First-principles data

| Crystal | Symmetry | Theory | Result |
|---|---|---|---|
| Ca5ScAg6 | Cmmm | DFT (r2SCAN) | interband ε2 at 3 eV 3.4; interband ε2 at 5 eV 3.2 |
| La2SnSe5 | Pbam | r2SCAN+rVV10 | interband ε2 at 0.5 eV 4.5; interband ε2 at 0.75 eV 5.8; interband ε2 at 1 eV 7.8; interband ε2 at 1.25 eV 5.0; interband ε2 at 1.5 eV 4.4; interband ε2 at 2 eV 5.8 |
| Au2Bi3 | C2/c | r2SCAN+rVV10 | interband ε2 at 0.5 eV 143; interband ε2 at 0.75 eV 101; interband ε2 at 1 eV 73; interband ε2 at 1.25 eV 50; interband ε2 at 1.5 eV 35; interband ε2 at 2 eV 19 |
| ZrRhPdZn | F-43m | DFT (r2SCAN) | interband ε2 at 0.5 eV 83; interband ε2 at 0.75 eV 29; interband ε2 at 1 eV 30; interband ε2 at 1.25 eV 15; interband ε2 at 1.5 eV 14; interband ε2 at 2 eV 10 |